formula	functional	remark	valence band step from the substrate to the film [eV]	conduction band step from the substrate to the film [eV]
Fd-3m Si(110) on R-3m Ba3P2O8(0001)	r2SCAN+rVV10 with HSE06 band edges	-	0.490	-5.45
MnO$_2$(110) [P4$_2$/mnm]/YF$_3$(010) [Pnma] heterojunction	r2SCAN+rVV10 with HSE06 band edges	-	2.98	-5.56
P63/mmc BaNiO3(10-10) on P63mc MgTe(10-10)	r2SCAN+rVV10 with HSE06 band edges	-	-2.34	-2.26
AgBr(100) [Fm$\bar{3}$m]/Ge(100) [Fd$\bar{3}$m] heterojunction	r2SCAN+rVV10 with HSE06 band edges	-	-0.742	0.531
LiCoO2(0001) (R-3m)/WSe2(0001) (P6_3/mmc) heterointerface	r2SCAN+rVV10 with HSE06 band edges	-	-0.539	2.30
InGaP$_2$(112) [P$\bar{4}$m2] [zincblende (110)]/RbDyO$_2$(10$\bar{1}$1) [R$\bar{3}$m] heterojunction	r2SCAN+rVV10 with HSE06 band edges	4f levels left out	1.59	-1.67
Ca$_4$As$_2$O(001) [I4/mmm]/Ca$_2$AsI(10$\bar{1}$4) [R$\bar{3}$m] heterojunction	r2SCAN+rVV10 with HSE06 band edges	-	0.0571	-0.188
KAuO$_2$(001) [Pmmm]/RuAl$_2$(111) [Fddd] heterojunction	r2SCAN+rVV10 with HSE06 band edges	-	-1.19	1.12
YF$_3$(010) [Pnma]/GeO$_2$(110) [P4$_2$/mnm] heterojunction	r2SCAN+rVV10 with HSE06 band edges	-	-2.63	3.94
SrTiO$_3$(100) [Pm$\bar{3}$m]/MgTi$_2$O$_5$(001) [Cmcm] heterojunction	r2SCAN+rVV10 with HSE06 band edges	-	0.485	-0.629
P63cm YInO3(10-10) on Pn-3m Cu2O(110)	r2SCAN+rVV10 with HSE06 band edges	-	-1.59	0.0310
Cmcm MgTi2O5(001) on Fm-3m GeTe(111)	r2SCAN+rVV10 with HSE06 band edges	-	-3.57	0.600